{"compound": "tetragonal Ag1 Ba2 In3 Sn4", "space_group": "P-4m2, #115", "method": "r2SCAN", "lattice parameter a [Å]": 5.145, "lattice parameter c [Å]": 11.46}
{"compound": "CSi3", "space_group": "P-4m2", "method": "r2SCAN", "lattice parameter a [Å]": 3.450, "lattice parameter c [Å]": 9.853, "mass per unit volume [g cm⁻³]": 2.726, "average nearest-neighbour interatomic distance [Å]": 2.090, "mean C–neighbor distance (4 nearest neighbors) [Å]": 1.993}
{"compound": "trigonal Ge5 Si6 Sn5", "space_group": "P3m1, #156", "system": "indium on the germanium site (site 5 of 5), site fraction 1/15", "method": "r2SCAN", "lattice parameter a [Å]": 4.132, "lattice parameter c [Å]": 27.60, "average distance from the impurity site to the 4 nearest atoms [Å]": 2.654, "ΔV_atom/V_atom [%]": 0.775}
{"compound": "zincblende CdSe", "space_group": "F-43m, #216", "system": "tellurium on the cadmium site, with 25% tellurium", "method": "HSE06", "lattice parameter a [Å]": 6.287, "average distance from the impurity site to the 4 nearest atoms [Å]": 2.980, "ΔV_atom/V_atom [%]": 6.839}
{"compound": "rhombohedral Mg1 Pd1 Sr1 Zn1", "space_group": "R3m, #160", "system": "potassium on the strontium site, site fraction 1/13", "method": "r2SCAN", "lattice parameter a [Å]": 4.570, "lattice parameter c [Å]": 16.35, "average distance from the impurity site to the 14 nearest atoms [Å]": 3.635, "ΔV_atom/V_atom [%]": 0.659}
{"compound": "tetragonal Ca1 Ga6 Pt1", "space_group": "P4/mmm, #123", "system": "cobalt on the platinum site, site fraction 1/4", "method": "r2SCAN", "lattice parameter a [Å]": 4.241, "lattice parameter c [Å]": 8.226, "average distance from the impurity site to the 8 nearest atoms [Å]": 2.426, "ΔV_atom/V_atom [%]": -1.719}
{"compound": "monoclinic Cr5 K1 Se8", "space_group": "C2/m, #12", "method": "r2SCAN", "lattice parameter a [Å]": 18.96, "cell parameter along the b axis [Å]": 3.677, "lattice parameter c [Å]": 9.102}
{"compound": "Ni9Sn2Sb", "space_group": "P4/mmm", "system": "Fe substituting for Ni (site 4 of 4), 1 in 36", "method": "r2SCAN", "lattice parameter a [Å]": 3.691, "lattice parameter c [Å]": 11.09, "average distance from the impurity site to the 12 nearest atoms [Å]": 2.622, "ΔV_atom/V_atom [%]": 0.399}
{"compound": "triclinic Ca1 O5 Ti2", "space_group": "P-1, #2", "method": "PBEsol", "lattice parameter a [Å]": 5.412, "cell parameter along the b axis [Å]": 5.773, "lattice parameter c [Å]": 7.136, "mass per unit volume [g cm⁻³]": 3.683, "average nearest-neighbour interatomic distance [Å]": 1.891, "mean Ti–neighbor distance (4 nearest neighbors) [Å]": 1.877}
{"compound": "thortveitite-type In2Si2O7", "system": "germanium on the oxygen site (site 3 of 3), site fraction 1/28", "method": "r2SCAN", "lattice parameter a [Å]": 6.779, "cell parameter along the b axis [Å]": 8.755, "lattice parameter c [Å]": 4.736, "mean separation between the doped site and its nearest neighbour (NN) [Å]": 1.960, "ΔV_atom/V_atom [%]": 3.905}
{"compound": "monoclinic Al1 In4 N5", "space_group": "Cm, #8", "method": "r2SCAN", "lattice parameter a [Å]": 11.42, "cell parameter along the b axis [Å]": 3.429, "lattice parameter c [Å]": 8.450}
{"compound": "monoclinic Al5 Ga1 P3 Sb3", "space_group": "Pm, #6", "method": "r2SCAN", "lattice parameter a [Å]": 5.802, "cell parameter along the b axis [Å]": 4.108, "lattice parameter c [Å]": 12.35}